## Se–Ru pair (neutral atoms, isolated), lowest electronic state found, head-on collision, by centre-of-mass energy
scalar-relativistic LDA results
remark: not checked against measurements
minimum interatomic separation R_min in a collision at 1000 eV: 0.631 Å
minimum interatomic separation R_min in a collision at 3000 eV: 0.4564 Å

## diamond cubic Si (Fd-3m), interstitial Co, charge +1, spin 1, about Td symmetry, nucleus: Si with 4 Si at 2.36 to 2.39 Å and 1 Co at 2.74 Å, 2.74 Å from the atom with the most spin, mean of 6 alike
HSE06 results
remark: the isotropic part lacks core polarization
smallest-magnitude principal value of the ²⁹Si hyperfine tensor: -6.24 MHz
intermediate-magnitude principal value of the ²⁹Si hyperfine tensor: -7.55 MHz
largest-magnitude principal value of the ²⁹Si hyperfine tensor: -8.99 MHz

## HCl on the bare dimer-reconstructed (100) surface of diamond, (2×1) with symmetric dimers, coverage 0.99 per nm², intact
r2SCAN+rVV10 results
remark: a lower magnetic state wasn't used; at best metastable, as a reacted form is lower in r2SCAN+rVV10
shortest adsorbate-surface H(ads)···C(surf) contact (non-bonded): 1.94 Å
largest Cl-H bond length change upon adsorption: 0.035 Å

## TaCl5⁻ formation from gaseous TaCl5(AsH3) by electron-induced dipolar dissociation with loss of AsH3⁺
B2GP-PLYP-D3(BJ)//ωB97X-D3(BJ) results
remark: not checked against measurements
0 K thermochemical threshold energy: 7.85 eV

## Hf0.5Zr0.5O2:In (12.5 cat%) in the monoclinic P21/c phase with compensating V_O on 3.12% of sites, stress-free, one quasi-random Hf14Zr14In4O62 cell
r2SCAN+rVV10 results
remark: not checked against measurements
mean high-frequency relative permittivity: 4.62

## Ir_6 on the (101) surface of α-cristobalite SiO2 bearing 4.9 F atoms per nm², lowest heaped or upright form
r2SCAN+rVV10 results
minimum intra-cluster Ir-Ir bond length: 2.29 Å
shortest distance to a surface O atom: 2.36 Å
Bader charge transfer from the cluster to the support (positive when the cluster loses electrons): 0.08 e
net Hirshfeld spin moment of the cluster: 7.7 μB
adhesion energy of the cluster to the support, without cluster relaxation energy (positive = attractive): 0.76 eV

## amorphous 1:3:2 indium-gallium-zinc oxide, 12 O atoms (those within 4 Å of the defect) at an O vacancy (charge +2; the missing O was bonded to 1 In, 1 Ga and 1 Zn; nearest metals Zn at 1.7 Å, Ga at 2.0 Å, In at 2.3 Å, Ga at 2.6 Å and Ga at 2.8 Å)
r2SCAN results
remark: not checked against measurements; a learned potential made the glass; without the cell's charged background, about 0.2 eV higher per unit of positive charge
mean initial-state chemical shift in O 1s binding energy with respect to the same sites in the defect-free host: 0.52 eV

## an isolated pair of neutral Te and Pb atoms, lowest electronic state found, relative to the separate atoms
scalar-relativistic PBE0 results
remark: not checked against measurements; lacks spin-orbit coupling, which matters here
two-body interaction energy at 2 Å separation: 1.922 eV
two-body interaction energy at 2.2 Å separation: -1.941 eV
two-body interaction energy at 2.4 Å separation: -3.479 eV

## dissociative electron capture by gaseous VBr3 to give VBr2 + Br⁻
B2GP-PLYP-D3(BJ)//ωB97X-D3(BJ) results
remark: not checked against measurements; an electronic state is unsure
0 K thermochemical threshold energy: -0.46 eV

## C2H2 adsorbed on the Mo(321) surface
RPBE//rev-vdW-DF2 results
remark: the same calculation in rev-vdW-DF2 missed its lab check
adsorption energy E_ads (negative = bound): -3.15 eV
formation energy relative to CH4(g) and H2(g): 1.38 eV

## reaction Ta(CH3NCH2)* → Ta* + CH3NCH2* on N-terminated ε-TaN(10-11)
harmonic transition-state theory on optB88-vdW//rev-vdW-DF2 results
remark: the same calculation in rev-vdW-DF2 missed its lab check on barriers
log10 k_fwd (s⁻¹) at 200 °C: -1.6
log10 k_fwd (s⁻¹) at 300 °C: 0.9
log10 k_fwd (s⁻¹) at 400 °C: 2.7
log10 of the site-normalized backward rate constant in s⁻¹ at unit coverages, 300 °C: 3.9

## 3-layer stack of H-MoTe2 in AbA BcB AbA stacking, sites lettered from the bottom, anions in capitals, in an applied vertical field D/ε0, positive upward, atoms held fixed
HSE06 on r2SCAN+rVV10 geometries results
remark: not checked against measurements
calculated band gap Eg under a -2 V/nm external electric field: 1.162 eV
calculated band gap Eg under a 0 V/nm external electric field: 1.427 eV
calculated band gap Eg under a 2 V/nm external electric field: 1.162 eV